| Compound | Symmetry | Theory | Result |
|---|---|---|---|
| Ga8N2AsP3Sb2 | C2 | r²SCAN | hole eff. mass (directional harmonic avg.) 0.262 m₀; mixing energy relative to Ga$_{4}$NAs$_{2}$Sb and Ga$_{4}$NP$_{2}$Sb in the I$\bar{4}$2m structure 1.134 meV atom⁻¹ |
| Nb$_{2}$Si$_{3}$C$_{5}$ | P3m1, trigonal | PET-OMAD-S (machine-learned potential) | Hill shear modulus 80.29 GPa; Hill Young's modulus E$_{H}$ 212.2 GPa; single-crystal elastic constant C11 345.4 GPa; single-crystal elastic constant C12 104.5 GPa; single-crystal elastic constant C13 123.3 GPa; single-crystal elastic constant C33 397.8 GPa |